Computed values

AlN(10-10) with one OH on each surface Al atom and one H on each surface N atom, Si atom (in SiH3; bonded to 3 H, and to O of the surface) of the adsorbed product of the step O-H* + SiH3(NiPr2) → O-SiH3* + HNiPr2, coverage 1.08 per nm²
functional: r2SCAN on r2SCAN+rVV10 geometries
remark: the surface is metastable, as it has a lower form; the product may have lower forms
Si Bader charge (ground state): 2.80 e
atoms-in-molecules (AIM) charge on Si with the core vacancy present and its charge counted: 2.24 e
change in adsorbate Bader electron population from the ground state to the core-hole state (overestimates electron transfer): 0.26

4H-carborundum (#186), (B$_\text{C}$–Cl$_\text{C}$) defect complex, 4H polytype, charge -2, on the C site with 4 Si at 1.88 to 1.90 Å and the C site with 4 Si at 1.89 Å
functional: r2SCAN
Si Bader charge (one atom, 1.3 Å from the defect center): 2.50 e
Si Bader charge (mean of 2 atoms, 2.5 Å from defect centre): 2.57 e
Si Bader charge (one atom, 2.7 Å from the defect center): 2.72 e
C Bader charge (one atom, 2.7 Å from the defect center): -2.81 e
Si Bader charge (one atom, 3.0 Å from the defect center): 1.93 e
Si Bader charge (one atom, 3.3 Å from the defect center): 2.56 e

Cl-covered Si(100)-p(2×1) with all dimers doubly occupied (one Cl per dimer Si), surface Si atom (bonded to 3 Si, and to C of the adsorbate; 1.8 Å below the adsorbate-free surface's top heavy atom) beside reacted AlHMe2 (split into CH4AlCl (with Cl from the slab, on Cl) and CH3 (on Si)), coverage 0.85 per nm²
functional: r2SCAN on r2SCAN+rVV10 geometries
remark: other products may be lower
Si Bader charge (ground state): 0.94 e
atoms-in-molecules (AIM) charge on Si with the core vacancy present and its charge counted: -0.59 e

beta-trisilicon tetranitride, Au$_\text{Si}$ defect, charge -3
functional: r2SCAN
Si Bader charge (one atom, 3.4 Å from the defect center): 3.08 e
Si Bader charge (one atom, 3.5 Å from the defect center): 3.07 e